Calculated properties

## monoclinic zirconium(IV) oxide, Si_Zr-Si_Zr pair, ground-state configuration in each charge state
DD-r2SCAN results
remark: not checked against measurements
lowest principal value of the force dipole tensor at defect charge q = 0 (positive when it dilates the crystal): -26.6 eV
P2 (q = 0), elastic dipole tensor eigenvalue with P1 ≤ P2 ≤ P3 (positive for expansion): -12.1 eV
highest principal component of the elastic dipole tensor, P_max (charge state 0, positive for expansion of the host): 3.2 eV

## corundum (aluminum(III) oxide), Y_Al-Ca_Al pair, ground-state configuration in each charge state
r2SCAN meta-GGA results
remark: not checked against measurements
lowest principal value of the force dipole tensor at defect charge q = -1, Fermi level at the top of the valence band (positive when it dilates the crystal): 20.5 eV
middle eigenvalue of the elastic dipole tensor, charge state -1, EF at the valence band maximum (positive for lattice expansion): 48.8 eV
largest principal value of the elastic dipole tensor in charge state -1 with the Fermi level at the VBM (positive for lattice expansion): 51.4 eV

## monoclinic HfO2 (space group P21/c), Sr on Hf's site next to Ta on Hf's site, in its lowest form at each charge
DD-r2SCAN results
remark: not checked against measurements
lowest principal value of the force dipole tensor at defect charge q = -1, Fermi level at the top of the valence band (positive when it dilates the crystal): 8.1 eV
middle eigenvalue of the elastic dipole tensor, charge state -1, EF at the valence band maximum (positive for lattice expansion): 13.3 eV
largest principal value of the elastic dipole tensor in charge state -1 with the Fermi level at the VBM (positive for lattice expansion): 19.7 eV

## 4H-carborundum, C_i-Mg_Si pair, ground-state configuration in each charge state
HSE06 hybrid DFT results
remark: not checked against measurements
lowest principal value of the force dipole tensor at defect charge q = -2, Fermi level at the top of the valence band (positive when it dilates the crystal): 15.4 eV
middle eigenvalue of the elastic dipole tensor, charge state -2, EF at the valence band maximum (positive for lattice expansion): 29.7 eV
largest principal value of the elastic dipole tensor in charge state -2 with the Fermi level at the VBM (positive for lattice expansion): 34.1 eV

## wurtzite GaN (space group P63mc), Ca on Ga's site next to P on N's site, in its lowest form at each charge
HSE06 hybrid DFT results
remark: not checked against measurements
lowest principal value of the force dipole tensor at defect charge q = 0 (positive when it dilates the crystal): 18.4 eV
P2 (q = 0), elastic dipole tensor eigenvalue with P1 ≤ P2 ≤ P3 (positive for expansion): 36.3 eV
highest principal component of the elastic dipole tensor, P_max (charge state 0, positive for expansion of the host): 36.3 eV

## AlN (aluminium nitride), Ti_Al-Ca_Al pair, ground-state configuration in each charge state
HSE06 hybrid DFT results
remark: not checked against measurements
lowest principal value of the force dipole tensor at defect charge q = -1, Fermi level at the top of the valence band (positive when it dilates the crystal): 11.2 eV
middle eigenvalue of the elastic dipole tensor, charge state -1, EF at the valence band maximum (positive for lattice expansion): 30.2 eV
largest principal value of the elastic dipole tensor in charge state -1 with the Fermi level at the VBM (positive for lattice expansion): 30.4 eV

## tetragonal germanium(IV) oxide, Au_Ge, ground-state configuration in each charge state
r2SCAN meta-GGA results
remark: the supercell may bias an open shell's anisotropy; not checked against measurements
lowest principal value of the force dipole tensor at defect charge q = -1, Fermi level at the top of the valence band (positive when it dilates the crystal): 13.0 eV
middle eigenvalue of the elastic dipole tensor, charge state -1, EF at the valence band maximum (positive for lattice expansion): 21.4 eV
largest principal value of the elastic dipole tensor in charge state -1 with the Fermi level at the VBM (positive for lattice expansion): 25.6 eV

## diamond cubic Si (space group Fd-3m), Te on Si's site next to a vacancy of Si, in its lowest form at each charge
DD-r2SCAN results
lowest principal value of the force dipole tensor at defect charge q = +1, Fermi level at the top of the valence band (positive when it dilates the crystal): -14.0 eV
middle eigenvalue of the elastic dipole tensor, charge state +1, EF at the valence band maximum (positive for lattice expansion): 1.8 eV
largest principal value of the elastic dipole tensor in charge state +1 with the Fermi level at the VBM (positive for lattice expansion): 5.9 eV